formula  space group  case  theory  remark  energy of defect formation with the Fermi level at the gap centre [eV]  favoured charge state with the Fermi energy at the middle of the band gap [e]
rhombohedral bismuth telluride  R-3m  Al atom occupying a Bi lattice site, μi = μi(pure element) for every species  rev-vdW-DF2 with HSE06 band edges  not checked against measurements  -0.09  0.00